Simulation summary

bare monoclinic HfO2(001), surface Hf atom (bonded to 5 O and H, and to C of the adsorbate; 0.8 Å below the adsorbate-free surface's top heavy atom) beside intact adsorbed ZnEt2, coverage 0.95 per nm² by PBEsol ΔSCF on r²SCAN+rVV10 geometries (remark: its lab check passed, but had no case like this; the surface is metastable, as it has a lower form; its calibration, in a metal, may not carry over; less sure for a transition metal in a compound) → binding energy E_b of the hafnium 4f7/2 level with respect to the vacuum level of the surface without adsorbates (calibrated to one measured line) 21.99 eV